Simulation summary

We ran hybrid DFT (HSE06) on a (010) slab of CdRbGeAs2 in P-1 (slab thickness = 15.6 Å) and found that its calculated smallest valence-to-conduction band gap at the same k-point is 1.500 eV.
We ran hybrid DFT (HSE06) on a (010) slab of Ge4S2SeTe in P21/m (slab thickness = 5.9 Å) (remark: doubtful: it includes the strain energy of another functional's geometry) and found that its surface energy σ is 0.23 J/m^2.
We ran hybrid DFT (HSE06) on HgCd2S2Se in Imm2 and found that its calculated largest spacing between adjacent energy levels near the Fermi level is 1.177 eV and its calculated energy of the lowest unoccupied state relative to the highest occupied state is 1.177 eV.
When manganese on the copper site in Cu3Ti in P63/mmc (1 out of 18) is calculated with hybrid DFT (HSE06) (remark: doubtful: this method may have relaxed the cell to another structure than the given one), the energy of substitution is 0.75 eV.
When a neutral palladium vacancy (site 2 of 5) in InPd14Sb in P4/mmm (32-atom supercell, elemental reference states) is calculated with PET-OMAD-S (machine-learned potential), the ΔEf is 1.34 eV.
We ran r²SCAN+rVV10+SOC on Zr substituting for Hf in Co2HfSi2 in I4/mmm (1 in 5) (remark: doubtful: it includes the strain energy of another functional's geometry) and found that its energy of substitution is -0.30 eV.
When La2Ni3Pd3Au in Cm is calculated with DFT (PBEsol) (remark: doubtful: the cell and its end members may not have kept one structure), the mixing enthalpy with respect to Fmmm La2Ni3Pd4 and Fmmm La2Ni3Au4 is -10.16 meV per atom.
We ran DFT-LDA on a neutral lead antisite on the tellurium site in Pb4S2SeTe in R-3m (32-atom supercell, elemental reference states) (remark: doubtful: it includes the strain energy of another functional's geometry) and found that its ΔEf is 2.21 eV.
When Pb substituting for Ag (site 1 of 7) in Au3Ag7In2 in P3m1 (1 in 28) is calculated with DFT (PBEsol), the energy of substitution is 0.35 eV.
When a (10-10) slab of FeMg2BaH8 in P-3m1 (slab thickness = 7.8 Å) is calculated with HISS, the electron affinity χ is 1.26 eV.
We ran rVV10 on a neutral Se-on-Ta antisite in Hf2TaS4Se2 in P3m1 (36-atom cell) and found that its density of electronic states g(E) within roughly 0.4 eV on either side of the Fermi level is 0.266 states/eV per atom.
When osmium on the iron site in Zn2NiFe in P4mm (1 out of 8) is calculated with DFT (r2SCAN), the density of electronic states g(E) within roughly 0.4 eV on either side of the Fermi level is 0.450 states/eV per atom, the electron spin polarization in an energy window around EF is -21.39 %, the net spin magnetic moment per cell is 23.61 μB and the maximum local spin moment is 2.950 μB.
We ran DFT-LDA on hafnium on the gallium site (2-fold site) in Ga3Fe in P42/mnm (1 out of 24) (remark: doubtful) and found that its net spin magnetic moment per cell is 0.217 μB and its maximum local spin moment is 0.036 μB.
We ran BEEF-vdW on a (0001) slab of Bi2Ti6N (slab thickness of about 14 Å, indexed in the ordered cell, Bi atoms nearest the surface replaced with As) and found that its electron spin polarization in an energy window around EF is -1.12 % and its maximum local spin moment is 0.785 μB.
We ran hybrid DFT (HSE06) on a neutral Sr-on-Ca antisite in SrCaMgPAs in Cmc21 (60-atom cell, from the pure elements) (remark: doubtful: it includes the strain energy of another functional's geometry) and found that its ΔEf is 0.20 eV.
When a (110) slab of InIrO4 in I41md (slab thickness = 4.6 Å) is calculated with DFT (PBEsol), the IP is 6.35 eV.
When a (101) slab of Ni4Co in I4/m (slab thickness = 8.8 Å) is calculated with DFT (PBEsol), the density of electronic states g(E) within roughly 0.2 eV on either side of the Fermi level is 1.481 states/eV per atom, the electron spin polarization in an energy window around EF is -77.60 % and the maximum local spin moment is 1.817 μB.
When Zn3CuNb2 in P63/mmc is calculated with MACE-MPA-0 (machine-learned potential) (remark: without LO-TO splitting), the maximum zone-center phonon frequency (no LO-TO splitting) is 287 cm⁻¹.
When oxygen on the nitrogen site (next to 3 Nb and 3 V) in V2Nb3N5 in P-6m2 (1 out of 20) is calculated with r²SCAN+D3(BJ), the density of electronic states g(E) within roughly 0.4 eV on either side of the Fermi level is 0.134 states/eV per atom.
When a (110) slab of Heusler InPd2Sc (slab thickness = 4.6 Å) is calculated with DFT (r2SCAN), the mean nearest-neighbour (NN) spacing is 2.651 Å, the height difference between the highest and lowest nuclei in the film is 2.551 Å and the separation of the closest pair of atoms is 2.598 Å.
We ran DFT-LDA on a (100) slab of Zn4Pt2Ba (slab thickness of about 8 Å, indexed in the ordered cell, Zn atoms nearest the surface replaced with Cd) and found that its work function is 3.70 eV.
We ran DFT (PBEsol) on bromine on the oxygen site (4-fold site) in gamma-Ta2Ba4O9 in P63/m (1 out of 18) (remark: doubtful: differences from other cells or methods may come from unequal k-meshes, smearings or other settings) and found that its maximum local spin moment is 0.245 μB.
When Mo2Ta8NbTi in P-1 is calculated with PET-OMat-S (machine-learned potential), the volume per atom is 17.7 Å³/atom.
When Ru3OsTa12 in I4/mmm is calculated with DFT (r2SCAN), the reflectance R at λ = 589 nm is 54.44 %, the refractive index n (λ = 589 nm) is 3.439, the optical extinction coefficient at a wavelength of 589 nm is 3.238, the refractive index n (λ = 193 nm) is 1.768 and the optical extinction coefficient at a wavelength of 193 nm is 3.066.